Computed values

gaseous GeClBr⁻, doublet, anion of: bromochlorogermylene / ωB97X-D3(BJ) / q_Hirshfeld(Ge): -0.21 e / q_Hirshfeld(Cl): -0.39 e / q_Hirshfeld(Br): -0.41 e / Hirshfeld spin population ρ_spin(Ge): 0.85 / Hirshfeld spin population ρ_spin(Cl): 0.07 / Hirshfeld spin population ρ_spin(Br): 0.07
gaseous GeCl2(SMe2), name: dichloro(dimethyl sulfide)germanium / ωB97X-D3(BJ) / q_Hirshfeld(Ge): 0.21 e / lowest net atomic charge on Cl from Hirshfeld population analysis: -0.24 e / maximum Cl partial atomic charge (Hirshfeld): -0.23 e / Hirshfeld charge on the dimethyl sulfide ligand: 0.26 e
gaseous GeHMe2⁺, singlet, cation of: hydridodimethylgermanium / ωB97X-D3(BJ) / q_Hirshfeld(Ge): 0.75 e / Hirshfeld (stockholder) charge of the terminal H directly attached to the central Ge: 0.01 e / Hirshfeld partial charge on each Me ligand: 0.12 e